At the RPBE//rev-vdW-DF2 level, the reaction Ru(acac)2(CO)2* + H* → Ru(acac)(CO)2* + Hacac* on Ru(0001) precovered with 5.0 H per nm² (1.59 nm² cell, Hacac: acetylacetone (enol), acac: acetylacetonate) (remark: the search may have missed a lower arrangement of the layer; only an estimate, as no saddle converged; the clean surface's cell may differ in width; the clean surface's value is doubtful) shows an energy of the transition state less that on the clean surface, both relative to the gas of 0.56 eV.
At the r2SCAN+rVV10//rev-vdW-DF2 level, the decomposition of HCOOH* to CHOH* + O* on the (110) surface of molybdenum precovered with ethylbenzene at 1.7 molecules per square nanometer (1.75 nm² cell, PhEt: ethylbenzene) (remark: the same calculation in rev-vdW-DF2 missed its lab check on clean surfaces' barriers; the search may have missed a lower arrangement of the layer; the clean surface's cell may differ in width) shows an energy of the transition state less that on the clean surface, both relative to the gas of 0.14 eV.